Calculated properties

When orthorhombic Mg3S2Se [#63] is calculated with WC, the energy of mixing from MgSe and MgS in the P63/mmc structure is 8.985 meV/atom.